crystal  symmetry  functional  remark  result
NaCaIn$_3$P$_4$  P$\bar{4}$3m  PBE+D4  doubtful; without LO-TO splitting  highest phonon wavenumber at q = 0 (without LO–TO splitting) 374 cm^-1
W$_3$MoS$_6$Se$_2$  Imm2  GFN1-xTB (tight binding)  -  cell volume per atom 17.6 A^3/atom